Simulation summary

the aqueous cleavage of the Si-O bond of Si(OH)3-OC2H5 (a cluster model of deposited SiO2) by HF with H3O⁺ (with 3 extra water molecules treated explicitly, 1 mol L⁻¹ preassembled etchant, via an associative pathway) was studied in LC-ωPBE-D3(BJ)/SMD//B3LYP-D4 (remark: this method missed its lab check; the change with temperature is unreliable), where its log10(k_Eyring/s⁻¹) per bond at 80 °C with 1 mol/L pre-associated etchant equals 1.6.
aqueous Ge-O scission with H3PO4 as the etching species (Ge(OGeH3)2(OH)-OGeH3 cluster for GeO2) (3 added explicit waters, c(etchant) = 1 mol/L, along the associative path) was studied in LC-ωPBE-D3(BJ)/SMD//B3LYP-D4 (remark: this method missed its lab check; the change with temperature is unreliable), where its log10(k_Eyring/s⁻¹) per bond at 80 °C with 1 mol/L etchant equals 5.1 and its log10(k_Eyring/s⁻¹) per bond at 160 °C with 1 mol/L etchant equals 4.1.
Within r2SCAN-D4/SMD//B3LYP-D4, Si-Si oxidation in SiH(OH)2-SiH3 (Si cluster model) by aqueous H2O2 + NH3 (extra explicit H2O: 3, etchant: 1 M and preassociated, oxidation: multistep) (remark: this method missed its lab check; the change with temperature is unreliable) is found to have a log10(k_Eyring/s⁻¹) per bond at 80 °C with 1 mol/L pre-associated etchant of 6.1.
the aqueous cleavage of the Zr-O bond of Zr(OH)F2-OZr(OH)3 (a cluster model of ZrO2) by HF (3 further explicit waters, etchant at 1 mol/L, a path on which the metal first binds the new group) was studied in r2SCAN-D4/SMD//B3LYP-D4 (remark: this method missed its lab check; the change with temperature is unreliable; the metal has fewer neighbors than in many solids, so may react far more easily than its film; the metal may hold too few waters; ωB97M-V's barriers on metals are below measured ones; forms with a further bridge, which can be much lower, were left out), where its log10(k_Eyring/s⁻¹) per bond at 80 °C with 1 mol/L etchant equals 5.4.
the aqueous oxidation of the Ge-Ge bond of GeH3-GeH3 (a cluster model of germanium) by ClO⁻ (one-step oxidation, [etchant] = 1 M, 3 extra explicit H2O) was studied in r2SCAN-D4/SMD//B3LYP-D4 (remark: this method missed its lab check; the change with temperature is unreliable; only the oxidant's O transfer was searched, and its Cl transfer may be much faster; ωB97M-V's barriers for Ge and SiGe are far above those from measured etch rates), where its log10(k_Eyring/s⁻¹) per bond at 80 °C with 1 mol/L etchant equals -1.4.
aqueous Si-N bond scission in Si(NH2)2(OH)-N(SiH3)2 (a cluster representing silicon nitride) by H3PO4 in the presence of H3O⁺ (with 3 extra water molecules treated explicitly, 1 mol L⁻¹ preassembled etchant, via an associative pathway) was studied in ωB97M-V/C-PCM//B3LYP-D4 (remark: this method missed its lab check; the change with temperature is unreliable; probably overstates the barrier, as another protonated group would leave first; ωB97M-V's Si-N barriers are far below those from measured etch rates), where its log10(k_Eyring/s⁻¹) per bond at 80 °C with 1 mol/L pre-associated etchant equals 6.4 and its log10(k_Eyring/s⁻¹) per bond at 160 °C with 1 mol/L pre-associated etchant equals 7.5.
the wet-etch step in which HF2⁻, with NH4⁺ present, breaks the Si-Si bond of SiF-Si at a corner of a ten-atom silicon cluster terminated by H (cluster model of the (111) Si face), in aqueous solution (with 3 extra water molecules treated explicitly, 1 mol L⁻¹ preassembled etchant, via an associative pathway) was studied in ωB97M-V/C-PCM//B3LYP-D4 (remark: this method missed its lab check; the change with temperature is unreliable), where its log10(k_Eyring/s⁻¹) per bond at 80 °C with 1 mol/L pre-associated etchant equals -2.6.
Within ωB97M-V/C-PCM//B3LYP-D4, Si-H oxidation in SiH(NH2)2-H by aqueous HO2⁻ (H-rich nitride or polysilazane cluster model) (extra explicit H2O: 3, etchant: 1 mol/L, reaction type: multistep oxidation) (remark: this method missed its lab check; the change with temperature is unreliable; probably overstates the barrier, as another protonated group would leave first; probably too high, as this functional overestimates saddles with a long O-O bond) is found to have a log10(k_Eyring/s⁻¹) per bond at 80 °C with 1 mol/L etchant of 0.5.
the Si-H bond of Si(OSiH3)2(SiH3)-H, a model cluster for native silicon oxide, oxidized by aqueous H2O2 with added HF (extra explicit H2O: 3, etchant: 1 M and preassociated, oxidation: multistep) was studied in LC-ωPBE-D3(BJ)/SMD//B3LYP-D4 (remark: this method missed its lab check; the change with temperature is unreliable), where its log10(k_Eyring/s⁻¹) per bond at 80 °C with 1 mol/L pre-associated etchant equals -10.2.
Si–N bond cleavage by aqueous H2PO4⁻ in the silicon nitride cluster model Si(NHSiH3)(NH2)2-NH2 (3 added explicit waters, c(etchant) = 1 mol/L, along the associative path) was studied in r2SCAN-D4/SMD//B3LYP-D4 (remark: this method missed its lab check; the change with temperature is unreliable; ωB97M-V's Si-N barriers are far below those from measured etch rates), where its log10(k_Eyring/s⁻¹) per bond at 80 °C with 1 mol/L etchant equals 7.5 and its log10(k_Eyring/s⁻¹) per bond at 160 °C with 1 mol/L etchant equals 6.7.
Within ωB97M-V/C-PCM//B3LYP-D4, the aqueous cleavage of the Si-O bond of Si(OH)3-OPO(OH)2 (a cluster model of phosphosilicate glass) by water (helped by H3PO4) (3 further explicit waters, etchant at 1 mol/L, associative path) (remark: this method missed its lab check; the change with temperature is unreliable) is found to have a log10(k_Eyring/s⁻¹) per bond at 80 °C with 1 mol/L etchant of 4.0.
Within DLPNO-CCSD(T)/CBS//B3LYP-D4 plus ωB97M-V/SMD solvation, the Si-O hydrolysis step in acidic wet etching of SiO2 (modeled by the Si(OH)2F-OSi(OH)3 cluster) with aqueous H3O⁺ (no extra explicit waters, [etchant] = 1 mol/L, by an associative mechanism) (remark: this method missed its lab check; the change with temperature is unreliable; with so few waters the barrier may be far off) is found to have a log10(k_Eyring/s⁻¹) per bond at 80 °C with 1 mol/L etchant of -1.9 and a log10(k_Eyring/s⁻¹) per bond at 160 °C with 1 mol/L etchant of -0.4.